DFT results

Ac2RuTl(102) surface in P4/mmm by r2SCAN+rVV10 → specific surface energy 0.9 J m-2
VCo3(110) surface in Pm-3m, no spin by DFT-PBE → specific surface energy 3.1 J m-2